First-principles data

Zn4V2O9 (space group P21, #4), F substitutional on O, 2a position with (x, y, z) = (0.01, 0.18, 0.08) by r2SCAN with HSE06 band edges => number of unpaired spins in charge state +1 0.00, number of unpaired spins in charge state 0 1
TaVO5 (space group P21/c), Si on V's site, site 4e at 0.15 0.74 0.56 by r2SCAN with HSE06 band edges (remark: further charges may be stable) => number of unpaired spins in charge state 0 1, number of unpaired spins in charge state -1 0.00